Sr2ZrGeO6 (Fm-3m), Sn substituting for Ge, 1 in 4 by r2SCAN0 → calculated widest gap near the Fermi level 7.144 eV, calculated gap between filled and empty levels 7.144 eV